With PBE+U, we obtain for Li₂SnMn₃O₈ (Cc) a ΔE_f of -2.11 eV atom⁻¹.